| Crystal | Symmetry | System | Functional | Remark | Change in relaxed work of separation per F atom (bulk-to-surface segregation energy, negative if embrittling) [eV] | Relative change in relaxed cleavage energy compared with the pristine crystal [%] | Energy per unit cross-sectional area to cleave into two relaxed surfaces [J m-2] |
|---|---|---|---|---|---|---|---|
| cubic iridium | Fm$\bar{3}$m, no. 225 | (111) cleavage through a layer of interstitial F, Γ_F = 3.91 nm⁻² (1 per 4 primitive 2D cells), cell charge q = 0, cleaved between atomic planes spaced by 2.22 Å | RPBE on rescaled r²SCAN geometries | not checked against measurements; may be of another magnetic state | -6.78 | -100.0 | -0.002 |